monoclinic Ti$_2$NpLiO$_8$ [No. 12] was studied in r²SCAN shifted to the HSE06 gap, where its refractive index at 589 nm (at 40° from a) equals 2.36, its refractive index at 589 nm (along b) equals 2.43 and its refractive index at 589 nm (at 38° from c) equals 2.53.

tetragonal Zn$_4$Mg$_4$Ba$_5$ [No. 87] was studied in r2SCAN meta-GGA, where its unscreened plasma energy of free electrons equals 2.31 eV, its least unscreened plasma energy over polarisations equals 1.83 eV, its lowest plasmon equals 9.12 eV, its plasmonic quality −ε1/ε2 at 633 nm equals 0.60, its sunlight absorbed by an opaque piece equals 36 % and its daylight through a 10 nm film equals 35 %.

monoclinic Zr$_6$Sb$_2$N [No. 12] was studied in r2SCAN meta-GGA, where its field gradient Vzz (Sb) equals 6.35 ×10²¹ V/m², its field gradient's asymmetry (Sb) equals 0.02, its quadrupole coupling size (Sb) equals 83.3 MHz, its highest NQR line (Sb) equals 25.0 MHz, its field gradient Vzz (N) equals 1.02 ×10²¹ V/m² and its field gradient's asymmetry (N) equals 0.43.

TaNbMoRh [P4mm] was studied in r2SCAN meta-GGA, where its reflectance (450 nm) equals 58 %, its reflectance (550 nm) equals 64 %, its reflectance (633 nm) equals 63 % and its reflectance (650 nm) equals 62 %.